Calculated properties

[r²SCAN] gallium nitride (GaN), Ta interstitial, net spin 0 μB at charge +3 and 1 μB at charge +2 (remark: the same atoms are lower as another defect; such energies were too low in their lab check): vertical photoionization energy (electron release from charge +2) = 1.25 eV, vertical emission energy if radiative (hole capture at charge +2) = 1.12 eV
[HSE06 band edges on the r²SCAN+rVV10 line-up] polar tetragonal (P4mm) BaTiO3(001) slab between the (001) faces of two short-circuited platinum electrodes, 17 cation planes thick, ending in BaO, fcc Pt strained to fit the film, abrupt single-domain model, with Sr in place of all the outermost cations at its top interface, polarized away from the top interface (remark: this method missed its lab check): electron barrier (interface that the polarization points away from) = 1.28 eV, electron barrier (interface that the polarization points toward) = 1.55 eV, hole barrier (interface that the polarization points away from) = 2.06 eV, hole barrier (interface that the polarization points toward) = 1.79 eV
[r²SCAN+rVV10] β-Si3N4(0001) covered with NH2 (6.0 nm⁻²) and NH (6.0 nm⁻²), band of the C-C stretch of CH3 bonded to C (mixed with the rock of CH3 bonded to C; bend of CH bonded to two C and Ru; one mode per cell) at the reacting site after the step N-H* + Ru(EtCp)(dmpd) → N-Ru(EtCp)* + Hdmpd (dmpd = 2,4-dimethylpentadienyl), 1.5 nm² cell (remark: the product may have lower forms): mean length of the stretching bonds = 1.524 Å, Cartesian force constant between the bond's two atoms (along the bond) = 18.3 eV/Å², share of the named motion in the band = 39 %
[r²SCAN] strontium and tungsten co-doped tetragonal-phase Hf0.5Zr0.5O2 (P42/nmc), at 6.25% and 6.25% of cation sites, respectively, stress-free, one quasi-random Hf14Zr14Sr2W2O64 cell (remark: the same calculation in r2SCAN+rVV10 missed its lab check; the tetragonal cell is distorted, and is tetragonal only on average; functionals disagree widely): mean static permittivity (at fixed strain) = 67.8, lowest principal static permittivity (at fixed strain) = 21.0, middle principal static permittivity (at fixed strain) = 54.9, highest principal static permittivity (at fixed strain) = 127.6
[r²SCAN+rVV10] clean anatase-TiO2(101) slab, F atom (bonded to C; one of 4 alike) of intact adsorbed hexafluorobutadiene, coverage 0.86 per nm² (remark: at best metastable, as a reacted form is lower): bond length F-C = 1.30 Å, height above the adsorbate-free surface's top heavy atom = 3.1 Å
[ωB97M-V/SMD//B3LYP-D4 with 12 explicit outer waters] aqueous [Cr(C6H6O7)(H2O)4]⁺, octahedral, quartet, ligand bound by 1 alcohol O and 1 carboxyl O, protonated at carboxyl O ×2; ligand, in any protonation state: citrate: total intrinsic atomic orbital charge on the outer waters = 0.50 e
[RPBE on r²SCAN geometries] zirconium diboride (ZrB2) (P6/mmm), Ir replacing B (remark: not checked against measurements; may not be converged with the cell's size): solution energy (against bulk Ir and bulk B) = 4.36 eV
[PBEsol on HSE06 geometries] HfZrO4 (Pc), W on Hf's site next to interstitial O, polar orthorhombic phase, Hf and Zr in alternate (001) planes, charge -2, spin 1, about C1 symmetry, nucleus: Zr with 8 O at 2.06 to 2.87 Å, 3.51 Å from the atom with the most spin (remark: hardly checked against measurements for such a metal; the isotropic part is numerically unsure by about 3 MHz; the isotropic part lacks core polarization): isotropic ⁹¹Zr hyperfine coupling a = -5.70 MHz